[ωB97M-V//ωB97X-D3(BJ)] gaseous Co(CO)(NO)(thf), name: carbonyl(nitrosyl)(tetrahydrofuran)cobalt (remark: spin-contaminated): Co 3d weight in the hole orbital created by vertical ionization = 90 %, Co 4s weight in the hole orbital created by vertical ionization = 7 %, hole-orbital RMS radius (vertical ionisation) = 0.9 angstrom